When Li2SiWO6 in R-3 (R-3 ordering, 100% unlike pairs) is calculated with r2SCAN, the density is 5.475 g/cm³, the mean nearest-neighbour (NN) spacing is 1.852 Å, the a-axis lattice constant is 4.898 Å and the c lattice constant is 28.19 Å.
When AuSe in C2/c is calculated with r2SCAN, the density is 10.04 g/cm³, the mean nearest-neighbour (NN) spacing is 2.489 Å, the a-axis lattice constant is 6.170 Å, the b lattice parameter is 4.769 Å, the c lattice constant is 6.591 Å and the conventional-cell β is 109.7 °.
We ran PBEsol on CaPd2Sn2 in I4/mmm and found that its density is 7.285 g/cm³, its mean nearest-neighbour (NN) spacing is 2.795 Å, its a-axis lattice constant is 4.559 Å, its c lattice constant is 10.76 Å and its average nearest-neighbor distance at the 4-coordinate Pd site is 2.615 Å.
We ran r2SCAN on Ag2CuIn in P4/mmm and found that its density is 9.662 g/cm³, its mean nearest-neighbour (NN) spacing is 2.832 Å, its a-axis lattice constant is 4.005 Å, its c lattice constant is 4.224 Å and its average nearest-neighbor distance at the 12-coordinate Ag site is 2.884 Å.
We ran r2SCAN on CaV2Se4 in Pnma and found that its density is 5.116 g/cm³, its mean nearest-neighbour (NN) spacing is 2.611 Å, its a-axis lattice constant is 11.74 Å, its b lattice parameter is 3.732 Å, its c lattice constant is 13.56 Å and its average nearest-neighbor distance at the 3-coordinate Se site is 2.577 Å.
When Al2Ni in I41/amd is calculated with r2SCAN, the density is 4.488 g/cm³, the mean nearest-neighbour (NN) spacing is 2.477 Å, the a-axis lattice constant is 2.757 Å, the c lattice constant is 21.94 Å and the average nearest-neighbor distance at the 12-coordinate Ni site is 2.571 Å.
We ran PBEsol on Ba3SrTi4O10 in I4/mmm and found that its density is 5.693 g/cm³, its mean nearest-neighbour (NN) spacing is 2.134 Å, its a-axis lattice constant is 5.564 Å, its c lattice constant is 16.04 Å and its average nearest-neighbor distance at the 12-coordinate Sr site is 2.814 Å.
We ran r2SCAN on CoNiAlSi2 in Cm and found that its density is 5.441 g/cm³ and its mean nearest-neighbour (NN) spacing is 2.264 Å.
When CdBeSeTe in R3m is calculated with r2SCAN, the density is 5.291 g/cm³, the mean nearest-neighbour (NN) spacing is 2.472 Å, the a-axis lattice constant is 4.116 Å, the c lattice constant is 21.04 Å and the average nearest-neighbor distance at the 4-coordinate Be site is 2.444 Å.
When Sc4RhCo2Cd in R-3m is calculated with r2SCAN, the density is 6.047 g/cm³, the mean nearest-neighbour (NN) spacing is 2.743 Å, the a-axis lattice constant is 4.627 Å, the c lattice constant is 22.79 Å and the average nearest-neighbor distance at the 8-coordinate Cd site is 2.912 Å.
When ZnPb3Se2Te2 in R3m is calculated with HSE06, the density is 7.562 g/cm³, the mean nearest-neighbour (NN) spacing is 2.905 Å, the a-axis lattice constant is 4.341 Å, the c lattice constant is 44.40 Å and the average nearest-neighbor distance at the 6-coordinate Zn site is 2.956 Å.
We ran r2SCAN on SrIn5O8 in F-43m and found that its density is 6.325 g/cm³, its mean nearest-neighbour (NN) spacing is 2.203 Å, its a-axis lattice constant is 9.395 Å and its average nearest-neighbor distance at the 4-coordinate Sr site is 2.329 Å.
We ran r2SCAN on Ag7Pb in Fm-3m and found that its density is 10.74 g/cm³, its mean nearest-neighbour (NN) spacing is 2.973 Å, its a-axis lattice constant is 8.410 Å and its average nearest-neighbor distance at the 12-coordinate Pb site is 2.973 Å.
We ran r2SCAN on InTaNi2 in P4/mmm and found that its density is 11.45 g/cm³, its mean nearest-neighbour (NN) spacing is 2.636 Å, its a-axis lattice constant is 3.134 Å, its c lattice constant is 6.100 Å and its average nearest-neighbor distance at the 8-coordinate In site is 2.814 Å.
When YGa3N4 in Pmm2 is calculated with r2SCAN, the density is 5.697 g/cm³, the mean nearest-neighbour (NN) spacing is 1.992 Å, the a-axis lattice constant is 3.317 Å, the b lattice parameter is 6.793 Å, the c lattice constant is 4.580 Å and the average nearest-neighbor distance at the 4-coordinate Y site is 2.219 Å.
We ran PBEsol on Cu8Al in C2/m and found that its density is 8.408 g/cm³, its mean nearest-neighbour (NN) spacing is 2.527 Å, its a-axis lattice constant is 8.424 Å, its b lattice parameter is 7.627 Å, its c lattice constant is 3.642 Å and its conventional-cell β is 115.4 °.
When silver(I) oxide (Ag2O) in P42/mnm is calculated with PBEsol, the density is 8.429 g/cm³, the mean nearest-neighbour (NN) spacing is 2.163 Å, the a-axis lattice constant is 5.545 Å, the c lattice constant is 2.969 Å and the average nearest-neighbor distance at the 3-coordinate Ag site is 2.255 Å. Measurements on Ag2O (cubic, Pn-3m) find a density of 7.2 g/cm³ (298 K).
When Zr3P4 in I-43d is calculated with r2SCAN, the density is 5.374 g/cm³, the mean nearest-neighbour (NN) spacing is 2.700 Å, the a-axis lattice constant is 7.891 Å and the average nearest-neighbor distance at the 9-coordinate P site is 2.810 Å.
When Lu2Nb2SiO9 in C2/m is calculated with PBEsol, the density is 7.098 g/cm³, the mean nearest-neighbour (NN) spacing is 1.879 Å, the a-axis lattice constant is 16.65 Å, the b lattice parameter is 5.545 Å, the c lattice constant is 7.997 Å and the conventional-cell β is 116.2 °.
We ran HSE06 on tantala (Ta2O5) in C2/m (at 3 GPa) and found that its density is 7.958 g/cm³, its mean nearest-neighbour (NN) spacing is 1.910 Å, its shortest bond length from Ta to its first coordination sphere is 1.891 Å, its d_max from Ta to its first coordination shell is 2.059 Å and its relative volume change is -27.01 %. Experiment gives Ta2O5 (orthorhombic) at ambient pressure a density of 8 g/cm³.
When MgGeO2 in Cm is calculated with r²SCAN+rVV10, the density is 4.091 g/cm³, the mean nearest-neighbour (NN) spacing is 1.918 Å, the a-axis lattice constant is 14.73 Å, the b lattice parameter is 3.049 Å, the c lattice constant is 4.661 Å and the conventional-cell β is 90.02 °.
When Nb3VCo2Si4 in C2 is calculated with r2SCAN, the density is 6.809 g/cm³, the mean nearest-neighbour (NN) spacing is 2.370 Å, the a-axis lattice constant is 6.140 Å, the b lattice parameter is 7.659 Å, the c lattice constant is 6.134 Å and the conventional-cell β is 108.8 °.
When ScAu4As2 in P42/mnm is calculated with r2SCAN, the density is 12.14 g/cm³, the mean nearest-neighbour (NN) spacing is 2.713 Å, the a-axis lattice constant is 8.185 Å, the c lattice constant is 4.012 Å and the average nearest-neighbor distance at the 9-coordinate Au site is 2.852 Å.
When AgScTeS in I212121 is calculated with r2SCAN, the density is 4.529 g/cm³, the mean nearest-neighbour (NN) spacing is 2.573 Å, the a-axis lattice constant is 6.024 Å, the b lattice parameter is 6.283 Å, the c lattice constant is 12.11 Å and the average nearest-neighbor distance at the 4-coordinate Sc site is 2.622 Å.